Simulation summary

Tl2AgIrCl6 (P-3m1, No. 164) | WC | CBM effective mass 1.11 m_0
ScIn2YN4 (R3m) | LDA | CBM effective mass 0.35 m_0